- monoclinic SrMg3Pt (P2_1/m): r²SCAN (remark: metallic, and in good metals electrons carry most of the heat) ratio of bulk modulus to shear modulus 3.00, vl 3.39 km/s, transverse speed of sound 1.63 km/s, average elastic wave velocity vm 1.83 km/s, characteristic Debye temperature Θ 187 K, minimum lattice thermal conductivity κ_min 0.44 W/m·K
- orthorhombic Ag3PO4 (silver phosphate) (Pmn2_1): r²SCAN ratio of bulk modulus to shear modulus 7.72, vl 3.53 km/s, transverse speed of sound 1.17 km/s, average elastic wave velocity vm 1.33 km/s, characteristic Debye temperature Θ 166 K, minimum lattice thermal conductivity κ_min 0.57 W/m·K
- tetragonal Y5Ru2Zn (I4/mcm): r²SCAN (remark: metallic, and in good metals electrons carry most of the heat) ratio of bulk modulus to shear modulus 3.02, vl 3.79 km/s, transverse speed of sound 1.82 km/s, average elastic wave velocity vm 2.04 km/s, characteristic Debye temperature Θ 210 K, minimum lattice thermal conductivity κ_min 0.49 W/m·K
- tetragonal TiPdPtZn (I-4m2): r²SCAN (remark: metallic, and in good metals electrons carry most of the heat) ratio of bulk modulus to shear modulus 2.77, vl 4.91 km/s, transverse speed of sound 2.43 km/s, average elastic wave velocity vm 2.72 km/s, characteristic Debye temperature Θ 332 K, minimum lattice thermal conductivity κ_min 0.91 W/m·K
- cubic V6MnNi (Pm-3): r²SCAN (remark: metallic, and in good metals electrons carry most of the heat) ratio of bulk modulus to shear modulus 1.77, vl 6.79 km/s, transverse speed of sound 3.85 km/s, average elastic wave velocity vm 4.28 km/s, characteristic Debye temperature Θ 547 K, minimum lattice thermal conductivity κ_min 1.5 W/m·K
- triclinic C22H16Cd2N6O8 (P-1): r2SCAN+rVV10 ratio of bulk modulus to shear modulus 2.07, vl 4.10 km/s, transverse speed of sound 2.22 km/s, average elastic wave velocity vm 2.48 km/s, characteristic Debye temperature Θ 339 K, minimum lattice thermal conductivity κ_min 1.0 W/m·K
- monoclinic Sn3AsSe6 (P2_1/m): r2SCAN+rVV10 (remark: metallic, and in good metals electrons carry most of the heat) ratio of bulk modulus to shear modulus 2.09, vl 2.95 km/s, transverse speed of sound 1.59 km/s, average elastic wave velocity vm 1.78 km/s, characteristic Debye temperature Θ 179 K, minimum lattice thermal conductivity κ_min 0.39 W/m·K
- CaHf(PO4)2 (C2/m): r²SCAN ratio of bulk modulus to shear modulus 1.46, vl 5.66 km/s, transverse speed of sound 3.39 km/s, average elastic wave velocity vm 3.75 km/s, characteristic Debye temperature Θ 474 K, minimum lattice thermal conductivity κ_min 1.2 W/m·K
- trigonal Y3Bi2P (P-3m1): r2SCAN+rVV10 (remark: metallic, and in good metals electrons carry most of the heat) ratio of bulk modulus to shear modulus 1.65, vl 4.22 km/s, transverse speed of sound 2.44 km/s, average elastic wave velocity vm 2.71 km/s, characteristic Debye temperature Θ 266 K, minimum lattice thermal conductivity κ_min 0.55 W/m·K
- ScCuAuIn (F-43m): r²SCAN (remark: metallic, and in good metals electrons carry most of the heat) ratio of bulk modulus to shear modulus 3.41, vl 4.01 km/s, transverse speed of sound 1.84 km/s, average elastic wave velocity vm 2.07 km/s, characteristic Debye temperature Θ 237 K, minimum lattice thermal conductivity κ_min 0.63 W/m·K
- Sc8SiAs3Te4 (R-3m): r²SCAN (remark: metallic, and in good metals electrons carry most of the heat) ratio of bulk modulus to shear modulus 1.51, vl 5.35 km/s, transverse speed of sound 3.17 km/s, average elastic wave velocity vm 3.52 km/s, characteristic Debye temperature Θ 368 K, minimum lattice thermal conductivity κ_min 0.81 W/m·K
- La4GePTe2 (P2/m): r2SCAN+rVV10 (remark: metallic, and in good metals electrons carry most of the heat) ratio of bulk modulus to shear modulus 1.74, vl 4.32 km/s, transverse speed of sound 2.47 km/s, average elastic wave velocity vm 2.74 km/s, characteristic Debye temperature Θ 258 K, minimum lattice thermal conductivity κ_min 0.52 W/m·K